DFT results

dielectric-dependent PBE0 predicts that Si0.9Mg0.1O1.9 on top of GaN (remark: a learned potential made the glass) has a calculated band gap of the dielectric of 8.867 eV.